Crystal  Space group  System  observed  Functional  Remark  Formation energy [eV per atom]
Fe2CuBa2P4  Ibam, orthorhombic  -  -  DFT-PBE  -  -0.70
ZnNaBO3  C2/c, monoclinic  -  -  LAK  doubtful: it includes the strain energy of another functional's geometry  -2.18
Al2CuIr  P4/mmm, tetragonal  -  -  DFT-r2SCAN  doubtful: it includes the strain energy of another functional's geometry  -0.62
ordered Ta0.5Nb0.5O2  I4_1md, tetragonal  -  -  DFT-r2SCAN  doubtful: it includes the strain energy of another functional's geometry  -2.75
AlSb  I-4m2, tetragonal  -  AlSb (zincblende, F-43m): formation enthalpy -50.2 kJ/mol (300 K)  WC  -  0.04
GaIn2SbAs2  P3m1, trigonal  -  -  DFT-PBEsol  -  -0.13
CuLiFBr  R3m, rhombohedral  -  -  PET-MAD-S 1.6 (machine-learned potential)  -  -1.56
Mn2Cr  Fmmm, orthorhombic  -  -  DFT-PBEsol  -  0.05
Ti3GeO4  Imm2  -  -  DFT-r2SCAN  doubtful: it includes the strain energy of another functional's geometry  -2.28
GeSSe  P-3m1  -  -  SCAN  doubtful: it includes the strain energy of another functional's geometry  -0.17
VTaO4  Cmmm, orthorhombic  -  -  DFT-PBEsol  doubtful: it includes the strain energy of another functional's geometry  -2.59
ordered HfS1.5Se0.5  -  two-dimensional crystal  -  PET-MAD-S 1.6 (machine-learned potential)  -  -1.74
Na2ZnSe2  Ibam  -  -  DFT (LDA)  doubtful: it includes the strain energy of another functional's geometry  -0.91
AgK5Se3  P-62m, hexagonal  -  -  PBE+D3  -  -0.87
Hf2Ti2VN5  R3m  -  -  DFT (LDA)  -  -2.23
ordered WSe0.5Te1.5  Pm, monoclinic  -  -  r²SCAN+D3(BJ)  -  -0.21